Computed values

| formula | symmetry | system | theory | resistivity times mean free path, ρλ (along c) [10⁻¹⁶ Ω m²] |
|---|---|---|---|---|
| AlAu | P-6m2 | 3 + 3 superlattice | DFT-PBEsol | 12.58 |